Calculated properties

compound & system & theory & Hirshfeld partial charge of each SiH$_3$ moiety [e] & Hirshfeld partial charge on the CH$_2$ unit [e] & Hirshfeld spin population ρ$_s$ of each SiH$_3$ group & Hirshfeld spin population of the CH$_2$ fragment \\
\hline
gaseous CH2(SiH3)2⁺ & doublet, cation of: 1,3-disilapropane & ωB97X-D3(BJ) & 0.44 & 0.12 & 0.23 & 0.54 \\